{"formula": "tetragonal LiBaAgSiS4", "sg": "I-4", "xc": "r²SCAN shifted to the HSE06 gap", "threshold energy for direct absorption of 1 per micrometer [eV]": 4.00, "theoretical offset of the absorption onset above the band gap [eV]": 1.00, "threshold energy for direct absorption of 10 per micrometer [eV]": 4.17, "linear absorption coefficient (direct transitions, 589 nm) [per μm]": 0.00, "ideal solar cell efficiency η (thickness L = 0.5 μm, direct absorption) [%]": 0.3}
{"formula": "triclinic Mg(VO)4(PO4)4", "sg": "P1", "xc": "r²SCAN+U", "effective mass of holes in the a direction [m₀]": 2.5}
{"formula": "triclinic K2HgZn2Br6", "sg": "P-1", "xc": "r²SCAN+rVV10", "mean Bader effective charge QB of K [e]": 0.87, "mean Bader effective charge QB of Hg [e]": -0.02, "mean Bader effective charge QB of Zn [e]": 1.02, "mean Bader effective charge QB of Br [e]": -0.62}
{"formula": "triclinic C26H28CdN4O8", "sg": "P-1", "xc": "r²SCAN+rVV10", "band-gap shift per unit pressure [meV/GPa]": -121, "theoretical band gap volume deformation potential [eV]": 2.26, "theoretical logarithmic volume derivative of the minimum direct bandgap [eV]": 2.33, "bulk modulus B [GPa]": 18.6}
{"formula": "LiSn(PO4)(OH)", "sg": "P-1", "xc": "DFT (r2SCAN)", "energy separation between the two highest valence bands [eV]": 1.54}
{"formula": "rhombohedral K4Ce3ThS8", "sg": "R-3m", "xc": "hybrid DFT (HSE06)", "theoretical band gap [eV]": 0.0}
{"formula": "trigonal PbB2O3F2", "sg": "P31m", "xc": "r²SCAN shifted to the HSE06 gap", "threshold energy for direct absorption of 1 per micrometer [eV]": 6.95, "theoretical offset of the absorption onset above the band gap [eV]": 0.21, "threshold energy for direct absorption of 10 per micrometer [eV]": 7.01, "linear absorption coefficient (direct transitions, 589 nm) [per μm]": 0.00, "ideal solar cell efficiency η (thickness L = 0.5 μm, direct absorption) [%]": 0.0}
{"formula": "monoclinic NiIn3Sn", "sg": "C2/m", "xc": "DFT (r2SCAN)", "DOS(EF) [per eV per atom]": 0.44}
{"formula": "ZrPd9In2", "sg": "P4/mmm", "xc": "DFT (r2SCAN)", "absorptive part of the interband relative permittivity at 0.5 eV": 54, "absorptive part of the interband relative permittivity at 0.75 eV": 45, "absorptive part of the interband relative permittivity at 1 eV": 28, "absorptive part of the interband relative permittivity at 1.25 eV": 24, "absorptive part of the interband relative permittivity at 1.5 eV": 29, "absorptive part of the interband relative permittivity at 2 eV": 36}
{"formula": "rhombohedral Hf2VFe3", "sg": "R-3m", "xc": "DFT (r2SCAN)", "resistivity × MFP, worst axis [×10⁻¹⁶ Ω m²]": 12.0, "current spin polarisation P [%]": 4}
{"formula": "rhombohedral Y3Ag3HfTe8", "sg": "R-3m", "xc": "r²SCAN+rVV10", "Pugh's ratio B/G": 2.88, "longitudinal wave speed cL [km s⁻¹]": 3.25, "shear sound velocity [km s⁻¹]": 1.58, "Debye velocity [km s⁻¹]": 1.78, "Debye temperature [K]": 170, "minimal lattice thermal conductivity (k_min) [W/m·K]": 0.37}
{"formula": "trigonal RbLiCeCl6", "sg": "P-31c", "xc": "r²SCAN+rVV10", "electron effective mass mn* (density of states) [m₀]": 41, "effective density of states in the conduction band at 300 K [cm^-3]": 6.5e+21, "energy separation between the two lowest conduction bands [eV]": 0.00, "hole effective mass [m₀]": 23, "hole DOS mass mdh [m₀]": 21, "effective density of states in the valence band at 300 K [cm^-3]": 2.3e+21}
{"formula": "triclinic Y3CoAg", "sg": "P-1", "xc": "DFT (r2SCAN)", "total magnetic moment per atom [μB/atom]": 0.0}
{"formula": "Y2PdPt3Ge4", "sg": "P-4m2", "xc": "DFT (r2SCAN)", "resistivity × MFP, worst axis [×10⁻¹⁶ Ω m²]": 26.7}
{"formula": "hexagonal YPt3Ga2", "sg": "P63/mmc", "xc": "DFT (r2SCAN)", "wavelength at the reflectance minimum [nm]": 470, "reflectance at the dip [%]": 38}
{"formula": "Gd(SH)2Br", "sg": "P21/m", "xc": "r²SCAN+rVV10", "theoretical band gap [eV]": 2.4}